First-principles data

At the r2SCAN level, the (010) surface plane of wurtz-stannite Cu2MnSiS4 (2 S termination above 2 Cu) shows a moment within spheres of topmost atoms (Mn) of 4.18 μB.